Ta<sub>2</sub>NbAu<sub>6</sub>Ga<sub>3</sub> (#65) was studied in r2SCAN (remark: doubtful: the cell and its end members may not have kept one structure), where its energy of mixing from NbAu2Ga and TaAu2Ga in the P4/mmm structure equals -0.714 meV/atom.